{"compound": "VSnS4", "space_group": "C2/m", "system": "sheet, 1 layer", "method": "rVV10", "ΔH_f [eV per atom]": -0.6}
{"compound": "In2Ga4AlP7", "space_group": "Imm2", "system": "neutral Ga vacancy (site 1 of 4), 28-atom cell", "method": "LAK", "theoretical widest DOS gap near the Fermi level E_F [eV]": 1.909, "theoretical HOMO-LUMO gap [eV]": 0.000}